{"formula": "Na4Ga3Ge3O12I sodalite", "xc": "r²SCAN", "avg. on-site spring constant k of Na [N/m]": 55, "avg. on-site spring constant k of Ga [N/m]": 392, "avg. on-site spring constant k of Ge [N/m]": 610, "avg. on-site spring constant k of O [N/m]": 280, "avg. on-site spring constant k of I [N/m]": 33}
{"formula": "FeC4O4·2H2O", "sg": "R-3, No. 148", "xc": "r2SCAN+U+rVV10", "avg. on-site spring constant k of Fe [N/m]": 178, "avg. on-site spring constant k of H [N/m]": 251, "avg. on-site spring constant k of C [N/m]": 784, "avg. on-site spring constant k of O [N/m]": 460}
{"formula": "YAgSe2", "sg": "P2_12_12_1, No. 19", "xc": "r²SCAN", "avg. on-site spring constant k of Ag [N/m]": 36, "avg. on-site spring constant k of Y [N/m]": 106, "avg. on-site spring constant k of Se [N/m]": 96}
{"formula": "Ba2GeO4", "sg": "P2_1/m, No. 11", "xc": "r²SCAN", "avg. on-site spring constant k of Ba [N/m]": 99, "avg. on-site spring constant k of Ge [N/m]": 586, "avg. on-site spring constant k of O [N/m]": 186}
{"formula": "Na2Cu2TeO6", "sg": "C2/m, No. 12", "xc": "r²SCAN", "avg. on-site spring constant k of Na [N/m]": 63, "avg. on-site spring constant k of Cu [N/m]": 206, "avg. on-site spring constant k of Te [N/m]": 693, "avg. on-site spring constant k of O [N/m]": 211}
{"formula": "orthorhombic Fe3B", "xc": "r²SCAN", "avg. on-site spring constant k of Fe [N/m]": 195, "avg. on-site spring constant k of B [N/m]": 171}
{"formula": "NaAg(NO2)2", "sg": "Fdd2, No. 43", "xc": "r²SCAN", "avg. on-site spring constant k of Na [N/m]": 44, "avg. on-site spring constant k of Ag [N/m]": 67, "avg. on-site spring constant k of N [N/m]": 612, "avg. on-site spring constant k of O [N/m]": 347}
{"formula": "ZnNi4O5", "sg": "C2/m, No. 12", "xc": "r2SCAN+U", "avg. on-site spring constant k of Zn [N/m]": 144, "avg. on-site spring constant k of Ni [N/m]": 202, "avg. on-site spring constant k of O [N/m]": 165}
{"formula": "Sr4LaO(BO3)3", "sg": "Cm", "xc": "r²SCAN", "avg. on-site spring constant k of Sr [N/m]": 128, "avg. on-site spring constant k of La [N/m]": 190, "avg. on-site spring constant k of B [N/m]": 604, "avg. on-site spring constant k of O [N/m]": 267}
{"formula": "Cu2NiSiS4", "sg": "Fmm2, No. 42", "xc": "r²SCAN", "avg. on-site spring constant k of Cu [N/m]": 78, "avg. on-site spring constant k of Ni [N/m]": 111, "avg. on-site spring constant k of Si [N/m]": 262, "avg. on-site spring constant k of S [N/m]": 176}
{"formula": "C15 SrIr2", "xc": "r²SCAN", "avg. on-site spring constant k of Sr [N/m]": 114, "avg. on-site spring constant k of Ir [N/m]": 121}
{"formula": "Y2ZnO4", "sg": "C2/m, No. 12", "xc": "r²SCAN", "avg. on-site spring constant k of Y [N/m]": 251, "avg. on-site spring constant k of Zn [N/m]": 203, "avg. on-site spring constant k of O [N/m]": 179}
{"formula": "Bi2MnS4", "sg": "Fd-3m, No. 227", "xc": "r2SCAN+rVV10", "avg. on-site spring constant k of Bi [N/m]": 102, "avg. on-site spring constant k of Mn [N/m]": 88, "avg. on-site spring constant k of S [N/m]": 86}
{"formula": "CaPdIn", "sg": "Pnma, No. 62", "xc": "r²SCAN", "avg. on-site spring constant k of Ca [N/m]": 58, "avg. on-site spring constant k of Pd [N/m]": 69, "avg. on-site spring constant k of In [N/m]": 89}
{"formula": "K2PbP4O12", "sg": "I-4, No. 82", "xc": "r²SCAN", "avg. on-site spring constant k of K [N/m]": 33, "avg. on-site spring constant k of Pb [N/m]": 93, "avg. on-site spring constant k of P [N/m]": 1015, "avg. on-site spring constant k of O [N/m]": 369}
{"formula": "LiAl2(OH)6Cl layered double hydroxide", "xc": "r2SCAN+rVV10", "avg. on-site spring constant k of Li [N/m]": 65, "avg. on-site spring constant k of Al [N/m]": 371, "avg. on-site spring constant k of O [N/m]": 460, "avg. on-site spring constant k of H [N/m]": 272, "avg. on-site spring constant k of Cl [N/m]": 37}
{"formula": "Ho6MnTe2", "sg": "P-62m, No. 189", "xc": "r2SCAN+rVV10", "avg. on-site spring constant k of Ho [N/m]": 88, "avg. on-site spring constant k of Mn [N/m]": 87, "avg. on-site spring constant k of Te [N/m]": 86}
{"formula": "Be2Ge2As3P", "sg": "C2", "xc": "r²SCAN", "avg. on-site spring constant k of Be [N/m]": 135, "avg. on-site spring constant k of Ge [N/m]": 210, "avg. on-site spring constant k of As [N/m]": 189, "avg. on-site spring constant k of P [N/m]": 199}
{"formula": "Pd5B2", "sg": "C2/c, No. 15", "xc": "r²SCAN", "avg. on-site spring constant k of Pd [N/m]": 154, "avg. on-site spring constant k of B [N/m]": 109}
{"formula": "Ca2Sc2Si2O", "sg": "I4/mmm, No. 139", "xc": "r²SCAN", "avg. on-site spring constant k of Ca [N/m]": 67, "avg. on-site spring constant k of Sc [N/m]": 153, "avg. on-site spring constant k of Si [N/m]": 98, "avg. on-site spring constant k of O [N/m]": 149}
{"formula": "NaNdO2", "sg": "I4_1/amd, No. 141", "xc": "r²SCAN", "avg. on-site spring constant k of Na [N/m]": 56, "avg. on-site spring constant k of Nd [N/m]": 224, "avg. on-site spring constant k of O [N/m]": 124}
{"formula": "Ag2MgSnS4", "sg": "I-4, No. 82", "xc": "r²SCAN", "avg. on-site spring constant k of Ag [N/m]": 42, "avg. on-site spring constant k of Mg [N/m]": 108, "avg. on-site spring constant k of Sn [N/m]": 225, "avg. on-site spring constant k of S [N/m]": 128}
{"formula": "Rb4SiTe4", "sg": "P42/nmc", "xc": "r2SCAN+rVV10", "avg. on-site spring constant k of Rb [N/m]": 25, "avg. on-site spring constant k of Si [N/m]": 174, "avg. on-site spring constant k of Te [N/m]": 72}
{"formula": "MoTeO6", "sg": "R-3, No. 148", "xc": "r²SCAN", "avg. on-site spring constant k of Mo [N/m]": 549, "avg. on-site spring constant k of Te [N/m]": 653, "avg. on-site spring constant k of O [N/m]": 237}
{"formula": "Ca2RhNbO6", "sg": "P2_1/c, No. 14", "xc": "r²SCAN", "avg. on-site spring constant k of Ca [N/m]": 117, "avg. on-site spring constant k of Rh [N/m]": 473, "avg. on-site spring constant k of Nb [N/m]": 454, "avg. on-site spring constant k of O [N/m]": 205}
{"formula": "SrAl12O19", "sg": "P6_3mc, No. 186", "xc": "r²SCAN", "avg. on-site spring constant k of Sr [N/m]": 110, "avg. on-site spring constant k of Al [N/m]": 366, "avg. on-site spring constant k of O [N/m]": 294}
{"formula": "hcp Re", "xc": "r²SCAN", "avg. on-site spring constant k of Re [N/m]": 219}
{"formula": "PbSb2O6", "sg": "P-31m", "xc": "r²SCAN", "avg. on-site spring constant k of Pb [N/m]": 71, "avg. on-site spring constant k of Sb [N/m]": 580, "avg. on-site spring constant k of O [N/m]": 222}
{"formula": "strontium sulfoapatite (Sr10(PO4)6S)", "xc": "r²SCAN", "avg. on-site spring constant k of Sr [N/m]": 115, "avg. on-site spring constant k of P [N/m]": 1011, "avg. on-site spring constant k of O [N/m]": 316, "avg. on-site spring constant k of S [N/m]": 88}
{"formula": "Sr2CrO3Br", "sg": "P4/nmm, No. 129", "xc": "r2SCAN+U+rVV10", "avg. on-site spring constant k of Sr [N/m]": 125, "avg. on-site spring constant k of Cr [N/m]": 346, "avg. on-site spring constant k of O [N/m]": 170, "avg. on-site spring constant k of Br [N/m]": 64}
{"formula": "Al2SiSe", "sg": "I-42d, No. 122", "xc": "r²SCAN", "avg. on-site spring constant k of Al [N/m]": 140, "avg. on-site spring constant k of Si [N/m]": 191, "avg. on-site spring constant k of Se [N/m]": 119}
{"formula": "anti-Ruddlesden-Popper Ca4Sb2O", "xc": "r2SCAN+rVV10", "avg. on-site spring constant k of Ca [N/m]": 84, "avg. on-site spring constant k of Sb [N/m]": 85, "avg. on-site spring constant k of O [N/m]": 102}